First-principles data

## Cu$_{2}$Al$_{2}$S$_{2}$TeSe (P1)
hybrid DFT (HSE06) results
remark: doubtful: it includes the strain energy of another functional's geometry
mixing energy relative to CuAlSTe and CuAlSSe in the Cc structure: 8.305 meV per atom